With HSE06, we obtain for Gd$_{3}$O$_{4}$Cl [Cmcm, orthorhombic] a theoretical band gap of 5.4 eV. Calculations on K$_{2}$NpPuTe$_{4}$ [P2/m, monoclinic] with HSE06 yield a theoretical band gap of 1.7 eV. Calculations on C17H18OS2 [Iba2] with HSE06 yield a theoretical band gap of 4.4 eV. Calculations on CoMnGaO4 [P4122] with r²SCAN+U yield a theoretical band gap of 0.6 eV. Calculations on C$_{9}$H$_{7}$Br$_{2}$NO$_{2}$ [Cc, monoclinic] with HSE06 yield a theoretical band gap of 4.4 eV. With r2SCAN, we obtain for AgV4S8 [C2/m] a theoretical band gap of 0.0 eV. Calculations on AlH$_{4}$ [P-31m, trigonal] with r²SCAN+rVV10 yield a theoretical band gap of 4.6 eV. With HSE06, we obtain for Rb$_{2}$HfSi$_{3}$O$_{9}$ [P6$_{3}$/m, hexagonal] a theoretical band gap of 6.7 eV. Calculations on SrMgP$_{3}$O$_{2}$N$_{5}$ [P2$_{1}$/c, monoclinic] with HSE06 yield a theoretical band gap of 5.6 eV. Calculations on Cs2US2Cl4 [C2/m] with HSE06 yield a theoretical band gap of 2.8 eV. Calculations on LaPd$_{4}$Al$_{6}$ [P-6m2, hexagonal] with r2SCAN yield a theoretical band gap of 0.0 eV. Calculations on Y$_{2}$CoAuC [P4/mmm, tetragonal] with HSE06 yield a theoretical band gap of 0.0 eV.